DFT results

tetragonal TlF in P4/nmm, at a pressure of 2 GPa / r2SCAN+rVV10 / lowest optical phonon at the zone centre (negative if imaginary) 43.43 cm⁻¹
tetragonal BeZn$_{3}$S$_{4}$ in I-42m / DFT-PBEsol / lowest optical phonon at the zone centre (negative if imaginary) 99.97 cm⁻¹ / mean electronic relative permittivity 5.920 / long-wavelength refractive index (mean over directions) 2.433 / birefringence (extraordinary less ordinary index) -0.009
tetragonal SrTiO$_{3}$ in I4/mcm / DFT-r2SCAN (remark: doubtful: two programs disagree under PBEsol) / lowest optical phonon at the zone centre (negative if imaginary) -86.05 cm⁻¹
monoclinic HgZnS$_{2}$ in Cm / DFT-r2SCAN / lowest optical phonon at the zone centre (negative if imaginary) 21.76 cm⁻¹
RuCuGa2 in P4/mmm / DFT-PBEsol / lowest optical phonon at the zone centre (negative if imaginary) 69.87 cm⁻¹
hexagonal Ba$_{3}$As$_{2}$P in P-62m / PET-OMAD-S+D3(BJ) (machine-learned potential) / lowest optical phonon at the zone centre (negative if imaginary) 68.69 cm⁻¹ / mean lattice thermal conductivity at 300 K 2.620 W/(m K) / lattice thermal conductivity across the c axis at 300 K 2.652 W/(m K) / lattice thermal conductivity along the c axis at 300 K 2.557 W/(m K) / mean lattice thermal conductivity at 300 K with a single isotope of each element 2.625 W/(m K)
tetragonal MnAlSi in I4/mmm, at the lattice parameters of MnGaSi / DFT-PBEsol / lowest optical phonon at the zone centre (negative if imaginary) 122.8 cm⁻¹
tetragonal BeZnS$_{2}$ in P-4m2, +3% uniaxial strain parallel to [001] / DFT-PBEsol / lowest optical phonon at the zone centre (negative if imaginary) 143.6 cm⁻¹ / mean lattice thermal conductivity at 300 K 27.69 W/(m K) / lattice thermal conductivity across the c axis at 300 K 31.10 W/(m K) / lattice thermal conductivity along the c axis at 300 K 20.86 W/(m K) / mean lattice thermal conductivity at 300 K with a single isotope of each element 30.69 W/(m K)